InGaZnO4 in the amorphous phase, In atom (bonded to 5 O; 3.87 Å from the defect) at interstitial H (charge -1; as H on metal; nearest metals Zn at 1.6 Å, Ga at 1.8 Å, Ga at 2.7 Å, In at 3.1 Å and Ga at 3.3 Å); HSE06 on r²SCAN geometries (remark: such values missed their lab check, which had only other elements; a learned potential made the glass; usually not the lowest form at this charge); ¹¹⁵In C_Q -196 MHz
amorphous In-Ga-Zn oxide (In:Ga:Zn = 2:1:1), In atom (bonded to 5 O at 2.05 to 2.40 Å), defect-free, quenched sample 7; HSE06 on r²SCAN geometries (remark: such values missed their lab check, which had only other elements; a learned potential made the glass); ¹¹⁵In C_Q -255 MHz
amorphous indium gallium zinc oxide with an atomic ratio of In:Ga:Zn = 2:2:1, In atom (bonded to 5 O; 3.31 Å from the defect) at interstitial H (charge -1; as H on metal; nearest metals Zn at 1.6 Å, In at 2.1 Å, Ga at 2.7 Å, In at 2.8 Å and In at 3.3 Å); HSE06 on r²SCAN geometries (remark: such values missed their lab check, which had only other elements; a learned potential made the glass; usually not the lowest form at this charge; includes a lasting rearrangement of the glass); ¹¹⁵In C_Q -206 MHz
amorphous indium gallium zinc oxide with an atomic ratio of In:Ga:Zn = 10:1:1, In atom (bonded to 5 O; to 6 O without the defect; 2.59 Å from the defect) at interstitial H (charge +1; as a hydroxyl; nearest metals In at 2.6 Å, In at 2.6 Å, In at 3.0 Å, In at 3.1 Å and In at 3.2 Å); LAK on r²SCAN geometries (remark: such values missed their lab check, which had only other elements; a learned potential made the glass; includes a lasting rearrangement of the glass); ¹¹⁵In C_Q -258 MHz
amorphous indium gallium zinc oxide with an atomic ratio of In:Ga:Zn = 4:1:1, In atom (bonded to 6 O; 3.70 Å from the defect) at an O vacancy holding one H (charge -1; as H on metal; the missing O was bonded to 1 In and 2 Ga; nearest metals Zn at 1.7 Å, In at 1.8 Å, In at 2.3 Å, In at 2.4 Å and Ga at 3.5 Å); LAK on r²SCAN geometries (remark: such values missed their lab check, which had only other elements; a learned potential made the glass; metals trap two of the electrons, and in HSE06 such forms are almost never as stable as charge +1); ¹¹⁵In C_Q -158 MHz
amorphous indium-gallium oxide (1:1 In:Ga), In atom (bonded to 5 O; 2.67 Å from the defect) at interstitial H (charge -1; as a hydroxyl; nearest metals In at 2.7 Å, In at 2.7 Å, Ga at 2.9 Å, In at 3.0 Å and In at 3.0 Å); LAK on r²SCAN geometries (remark: such values missed their lab check, which had only other elements; a learned potential made the glass; metals trap two of the electrons, and in HSE06 such forms are almost never as stable as charge +1); ¹¹⁵In C_Q -188 MHz
In2O3 in the amorphous phase, In atom (bonded to 5 O; to 6 O without the defect; 2.50 Å from the defect) at interstitial H (charge -1; as H on metal; nearest metals In at 1.8 Å, In at 2.3 Å, In at 2.5 Å, In at 2.5 Å and In at 3.2 Å); r²SCAN (remark: such values missed their lab check, which had only other elements; a learned potential made the glass; usually not the lowest form at this charge); ¹¹⁵In C_Q -193 MHz; electric field gradient asymmetry parameter 0.45
amorphous In-Ga-Zn oxide (In:Ga:Zn = 4:2:3), In atom (bonded to 4 O; to 5 O without the defect; 2.47 Å from the defect) at an O vacancy (charge +2; the missing O was bonded to 2 In and 2 Zn; nearest metals In at 2.2 Å, Zn at 2.3 Å, Zn at 2.4 Å, In at 2.5 Å and In at 3.4 Å); r²SCAN (remark: such values missed their lab check, which had only other elements; a learned potential made the glass); ¹¹⁵In C_Q -204 MHz; electric field gradient asymmetry parameter 0.77